Computed values

MACE-MPA-0 (machine-learned potential) gives tetragonal Ag8Sb (I4/mmm) a mean atomic volume of 19 Å^3/atom.
HSE06 predicts that a (11-20) film of LaAg2Zn (about 11 Å thick (on the ordered crystal's own axes), with Li for the outermost Ag) has a calculated E_gap of 0.0 eV.
AM05 predicts that the (110) surface of Au5Cu (P4/mmm) (8.1 Å film) has an E_vac − E_F of 4.9 eV.
AM05 predicts that hexagonal Bi2SnZr6(10-10) (P-62m) (13.3 Å thick) has an E_vac − E_F of 3.1 eV.